Calculated properties

| crystal | space group | functional | room-temperature resistivity [uOhm cm] | measured |
|---|---|---|---|---|
| Ta2GeSi3 | P4/nmm | r²SCAN | 10 | TaGe0.5Si1.5 (alloy, P6222): resistivity = 73 μΩ cm (298 K) |
| ZrTiBSe | R3m, rhombohedral | r²SCAN | 41 | - |